an N vacancy near the interface of Si3N4 on GaN(1-100), 3.5 Å into the amorphous Si3N4 from interface 2, at a site bonded to 3 Si by HISS (remark: one site in one model; a metastable level in HSE06; the defect moves or rebonds away from this site; the same calculation in HSE06 missed its lab check) -> 0/-1 CTL relative to the GaN VBM 3.24 eV
N vacancy with added H near the SiO₂/GaN(1-100) interface, 0.5 angstroms inside the GaN from interface 1 by TASK (remark: one site in one model; the passivant doesn't stay bonded at the defect; the same calculation in HSE06 missed its lab check) -> 0/-1 CTL relative to the GaN VBM 3.07 eV